PET-MAD-S 1.6 (machine-learned potential) run on ZnGa2S4 (zinc gallium sulfide) (Aem2) finished: E − E(I-4 ordering) = 15.49 meV/atom
PBEsol+D3(BJ) run on In2CuAgSe4 (Aem2) (remark: doubtful: it includes the strain energy of another functional's geometry) finished: E − E(I-4 ordering) = 30.07 meV/atom
PBE+D3(BJ) run on AlInAg2Se4 (Aem2) (remark: doubtful: it includes the strain energy of another functional's geometry) finished: E − E(I-4 ordering) = 33.78 meV/atom
LAK run on SnMg2SiN4 (Aem2) (remark: doubtful: it includes the strain energy of another functional's geometry) finished: E − E(I-4 ordering) = 45.16 meV/atom
SCAN run on ZnIn2Se4 (zinc indium selenide) (Aem2) (remark: doubtful: it includes the strain energy of another functional's geometry) finished: E − E(I-4 ordering) = 10.24 meV/atom
GFN1-xTB (tight binding) run on AlGaIn2N4 (I-42m) finished: E − E(I-4 ordering) = 17.12 meV/atom
PBE+D3(BJ) run on Ga4NPAs2 (Aem2) (remark: doubtful: it includes the strain energy of another functional's geometry) finished: E − E(I-4 ordering) = 0.149 meV/atom